formula & space group & system & theory & remark & result \\
\hline
bare 4H-SiC(11$\bar{2}$0) & - & C atom (in CH3; bonded to 3 H, and to Si of the surface) of reacted GaMe3 (split into C2H6Ga (on C) and CH3 (on Si)), coverage 0.93 per nm² & r2SCAN ΔSCF on r2SCAN+rVV10 geometries & its lab check passed, but had no case like this; other products may be lower & C 1s binding energy (referenced to the vacuum level of the adsorbate-free surface, calibrated to one measured line) 288.71 eV; C 1s binding energy shift relative to the substrate peak 0.90 eV; C 1s initial-state shift vs. the substrate line -0.38 eV; ΔBE_final(C 1s) vs. substrate peak 1.28 eV \\
WC & No. 187 & fluorine interstitial migration, on the way F takes a site of C and pushes that atom out, in the fastest direction, along [001], under 1 bar of F2, as if the solution stayed dilute and no compound formed & r2SCAN + harmonic transition-state theory & not checked against measurements; a lower path may have been missed & log10 P (permeability in atoms/m/s, T = 100 °C) -62.5; log10 P (permeability in atoms/m/s, T = 400 °C) -26.5; log10 P (permeability in atoms/m/s, T = 800 °C) -9.7 \\
amorphous Ga-Zn-O with Ga:Zn = 5:1 & - & O atom (bonded to 3 Ga and 1 Zn at 1.84 to 2.14 Å), defect-free, quenched sample 7 & HSE06 on r2SCAN geometries & such values missed their lab check; a learned potential made the glass & nuclear quadrupole coupling constant C_Q of ¹⁷O 3.05 MHz \\
atomic F adsorbed on Si-terminated C54-TiSi2(111) precovered with 15.4 F per nm² & - & 1.36 nm² cell & RPBE//rev-vdW-DF2 & the same calculation in rev-vdW-DF2 missed its lab check on clean surfaces; the surface itself rearranges; the layer rearranges into a lower form than its reference; an adsorbed state may be short-lived; the layer has a lower arrangement that the search missed; may include a further rebuilding of the surface & ΔE$_{ads}$ (negative for stable adsorption) -4.53 eV \\
α-cristobalite SiO2(101) with 4.9 single silanols per nm² & - & O atom (in C4H10AlO3; bonded to 2 O) of the adsorbed product of the step O-AlEt2* + O3 → O-AlEt(CH2CH2-OOOH)* (earlier: AlEt3 monomer binds at O-H and loses Et as C2H6), coverage 0.61 per nm² & r2SCAN ΔSCF on r2SCAN+rVV10 geometries & its lab check passed, but had no case like this; the product may have lower forms; less sure, as electrons probably drifted into a level that the hole pulls down & O 1s binding energy (referenced to the vacuum level of the adsorbate-free surface, calibrated to one measured line) 539.97 eV; O 1s binding energy shift relative to the substrate peak 2.00 eV; ΔBE_final(O 1s) vs. substrate peak -0.58 eV \\
pristine (10$\bar{1}$0) face of AlN & - & ordered monolayer of the sulfonic acid C12H26O3S (R-SO3H → RSO3* + H*, R = dodecyl, H* on a surface anion), 3.24 molecules per nm², 1 per cell & rev-vdW-DF2 & this kind of calculation missed its lab check; such tilts were far too large & polar angle of the tail axis measured from the substrate normal 51 degrees \\
B1 SrO with 2 substitutional Mg on the Sr sublattice per 16-formula-unit supercell & - & one quasi-random cell, stress-free, space group Cm, pseudocubic axes a ≤ b ≤ c, single domain at 0 K and fixed strain & DFT (LDA) & not checked against measurements; seems to include a switch that may be irreversible & effective dielectric constant along the a axis over a ±1 MV/cm field range 65.0; electric-field-induced polarisation at 1 MV/cm along the stiffer of the ±a directions 3.07 μC/cm²; ESD at 1 MV/cm along a (stiffer bias polarity) 1.46 J/cm³; P(1 MV/cm) − P(0) along a in the softer sense 8.26 μC/cm²; stored energy density at 1 MV/cm along a (softer field polarity) 1.51 J/cm³ \\
polar orthorhombic HfO$_{2}$ (space group 29) with cation-site Eu at 6.25% and compensating O vacancies on 1.56% of the O sublattice & - & stress-free, one quasi-random Hf30Eu2O63 cell, uniform polarization reversal with the polar and spacer layers swapping roles & r2SCAN+rVV10 & not checked against measurements & end-point energy difference of the switching path (final minus initial) at fixed dopant arrangement 19.9 meV per formula unit; spontaneous polarisation along c, taken as half the switched charge 49.0 μC/cm² \\
B- and P-doped silica glass with B:P:Si = 3:2:14 (simulated as Si$_{28}$B$_{6}$P$_{4}$O$_{75}$) & - & reaction B-O + H2S → B-SH + H-O of one molecule with one B-O bond, at one 1.38 Å bond picked as typical, with the attacked B bonded to 3 O, and the leaving O to 1 B and 1 P at an angle of 142° to the bond & r2SCAN+rVV10 & this method missed its lab check on reaction energies; the glass is a bond-switching model & energy of reaction from the separated gas molecule and glass, negative when energetically favored 0.83 eV \\
fluorinated bixbyite In$_{2}$O$_{3}$(111) surface (3.4 bridging F/nm²) & - & surface In atom (bonded to 5 O, and to O of the adsorbate; 1.5 Å below the adsorbate-free surface's top heavy atom) beside reacted acetylacetone (enol) (split into C5H7O2 (on In) and H (on O)), coverage 0.56 per nm² & HSE06 ΔSCF on r2SCAN+rVV10 geometries & its lab check passed, but had no case like this; other products may be lower & In 3d5/2 binding energy shift relative to the substrate peak 0.63 eV \\
Si$_{2}$H$_{6}$(ads) → SiH$_{3}$SiH$_{2}$(ads) + H(ads) on Si-terminated IrSi(011), axes b < a < c, at an Cl precoverage of 8.9 nm⁻² & - & 1.57 nm² cell & optB88-vdW//rev-vdW-DF2 & the same calculation in rev-vdW-DF2 missed its lab check on clean surfaces' barriers & transition-state energy relative to the adsorbed reactant 0.75 eV; reverse E$_{a}$ relative to isolated adsorbed products 1.88 eV; saddle-point energy with respect to the gaseous reactant 0.32 eV \\
uncovered (0001) face of cobalt & - & surface Co atom (bonded to 9 Co, and to Al of the adsorbate; level with the adsorbate-free surface's top heavy atom; one of 3 alike) beside reacted AlHMe2 (split into CH3Al (on Co), H (on Co) and CH3 (on Co)), coverage 1.19 per nm² & r2SCAN ΔSCF on r2SCAN+rVV10 geometries & its lab check passed, but had no case like this; its calibration, in a metal, may not carry over; other products may be lower; about the mean of a spin-split line & Co 2p3/2 BE (vs. E$_{F}$, one-point calibration to experiment) 778.40 eV \\